First-principles data

When Mg at the In position adjacent to Se at the P position in In1 P1 (q = 0) is calculated with r2SCAN meta-GGA, the 3-atom average of the P net atomic charge (Bader) at 3.1 Å from the defect center is -1.06 e, the 3-atom average of the In net atomic charge (Bader) at 3.4 Å from the defect center is 0.85 e, the 5-atom average of the In net atomic charge (Bader) at 4.3 Å from the defect center is 0.82 e, the 3-atom average of the In net atomic charge (Bader) at 5.2 Å from the defect center is 0.82 e and the 2-atom average of the P net atomic charge (Bader) at 5.3 Å from the defect center is -0.82 e.